Computed values

formula, space group, method, remark, C11 [GPa], C12 [GPa], C13 [GPa], C33 [GPa], C44 [GPa]
Hf2ZrSnS8, I-42m, GGA-PBE, doubtful: the cell is unstable against strain in DFT, 151.5, 90.69, 49.96, 146.4, -25.01